Computed values

Sr21La6O26 (space group I4/mmm); r2SCAN; width of the clear window above the lowest plasmon 0.17 eV; width of the hyperbolic range of photon energy 0.00 eV; chroma C* 16; lightness L* 33; redness a* -3; yellowness b* 16
LaCuAsO (space group P4/nmm, #129); r2SCAN; width of the clear window above the lowest plasmon 0.56 eV; width of the hyperbolic range of photon energy 0.71 eV; chroma C* 5; lightness L* 59; redness a* -3; yellowness b* -3
praseodymium scandium sulfide Pr2Sc3S6 (space group C2/m, #12); r2SCAN; width of the clear window above the lowest plasmon 0.85 eV; width of the hyperbolic range of photon energy 0.00 eV; chroma C* 33; lightness L* 37; redness a* 31; yellowness b* -9
La4AsS3 (space group I4/mmm, #139); r2SCAN; width of the clear window above the lowest plasmon 0.00 eV; width of the hyperbolic range of photon energy 0.00 eV; chroma C* 14; lightness L* 46; redness a* -10; yellowness b* -10
lithium magnesium copper germanide LiMg4Cu4Ge4 (space group Pmm2, #25); r2SCAN+rVV10; width of the clear window above the lowest plasmon 0.00 eV; width of the hyperbolic range of photon energy 0.00 eV; chroma C* 19; lightness L* 64; redness a* -7; yellowness b* -18
ZnSc8Ti9N18 (space group P-31m); r2SCAN; width of the clear window above the lowest plasmon 0.00 eV; width of the hyperbolic range of photon energy 0.00 eV; chroma C* 14; lightness L* 49; redness a* 0.00; yellowness b* -14
sodium hydride Na2H (space group Ibam, #72); r2SCAN+rVV10; width of the clear window above the lowest plasmon 1.29 eV; width of the hyperbolic range of photon energy 0.18 eV; chroma C* 2; lightness L* 76; redness a* 0.00; yellowness b* -2
indium gallium oxide In2Ga3O7 (space group R-3m, #166); r2SCAN; width of the clear window above the lowest plasmon 3.41 eV; width of the hyperbolic range of photon energy 0.17 eV; chroma C* 31; lightness L* 15; redness a* 29; yellowness b* -13
scandium zirconium nitride Sc3Zr2N5 (space group I4/mmm, #139); r2SCAN+rVV10; width of the clear window above the lowest plasmon 0.55 eV; width of the hyperbolic range of photon energy 0.00 eV; chroma C* 66; lightness L* 58; redness a* 61; yellowness b* 23
KMgSbTe (space group P4/nmm, #129); r2SCAN; width of the clear window above the lowest plasmon 0.85 eV; width of the hyperbolic range of photon energy 2.47 eV; chroma C* 25; lightness L* 83; redness a* -7; yellowness b* 24
NaSc2ZrO2N2 (space group R-3m, #166); r2SCAN+rVV10; width of the clear window above the lowest plasmon 0.10 eV; width of the hyperbolic range of photon energy 1.29 eV; chroma C* 24; lightness L* 64; redness a* -9; yellowness b* 22
strontium dysprosium oxide Sr3DyO4 (space group C2/m, #12); r2SCAN+rVV10; width of the clear window above the lowest plasmon 2.91 eV; width of the hyperbolic range of photon energy 0.00 eV; chroma C* 92; lightness L* 55; redness a* 52; yellowness b* 76
Na4Li2GeSbS2 (space group I4/mmm, #139); r2SCAN; width of the clear window above the lowest plasmon 0.08 eV; width of the hyperbolic range of photon energy 2.57 eV; chroma C* 11; lightness L* 79; redness a* -2; yellowness b* 11
La4Mg2P3S2 (space group P-3m1, #164); r2SCAN+rVV10; width of the clear window above the lowest plasmon 0.00 eV; width of the hyperbolic range of photon energy 0.12 eV; chroma C* 13; lightness L* 50; redness a* -7; yellowness b* -11
SrTa3O8 (space group Cmmm); r2SCAN; width of the clear window above the lowest plasmon 2.08 eV; width of the hyperbolic range of photon energy 0.55 eV; chroma C* 27; lightness L* 33; redness a* 26; yellowness b* -3
Ba3Sn2SbO9 (space group P-3m1, #164); r2SCAN; width of the clear window above the lowest plasmon 3.61 eV; width of the hyperbolic range of photon energy 0.34 eV; chroma C* 14; lightness L* 24; redness a* 9; yellowness b* -10
yttrium manganese telluride YMnTe4 (space group P4/nmm, #129); r2SCAN+rVV10; width of the clear window above the lowest plasmon 0.00 eV; width of the hyperbolic range of photon energy 1.66 eV; chroma C* 21; lightness L* 56; redness a* 17; yellowness b* -12
Rb4O (space group I4/mmm); r2SCAN; width of the clear window above the lowest plasmon 3.15 eV; width of the hyperbolic range of photon energy 0.00 eV; chroma C* 50; lightness L* 62; redness a* -6; yellowness b* 50
InTe (space group Fm-3m); r2SCAN+rVV10; width of the clear window above the lowest plasmon 0.11 eV; width of the hyperbolic range of photon energy 0.00 eV; chroma C* 17; lightness L* 73; redness a* -10; yellowness b* -13
intermetallic Mg8Pd9Sn8 (space group F-43m, #216); r2SCAN; width of the clear window above the lowest plasmon 0.00 eV; width of the hyperbolic range of photon energy 0.00 eV; chroma C* 54; lightness L* 90; redness a* -10; yellowness b* 53
Ti4Si2N7 (space group P-3m1, #164); r2SCAN; width of the clear window above the lowest plasmon 0.00 eV; width of the hyperbolic range of photon energy 0.55 eV; chroma C* 34; lightness L* 42; redness a* 31; yellowness b* -14
barium bismuth oxide Ba5Bi6O18 (space group C2/m, #12); r2SCAN; width of the clear window above the lowest plasmon 0.47 eV; width of the hyperbolic range of photon energy 0.00 eV; chroma C* 18; lightness L* 33; redness a* -9; yellowness b* -16
Be12SiB6 (space group Pmm2, #25); r2SCAN; width of the clear window above the lowest plasmon 0.00 eV; width of the hyperbolic range of photon energy 0.00 eV; chroma C* 49; lightness L* 51; redness a* 49; yellowness b* -4
strontium calcium nickel hydride SrCaNi2H6 (space group P4/mmm, #123); r2SCAN; width of the clear window above the lowest plasmon 0.09 eV; width of the hyperbolic range of photon energy 0.00 eV; chroma C* 17; lightness L* 44; redness a* -1; yellowness b* -17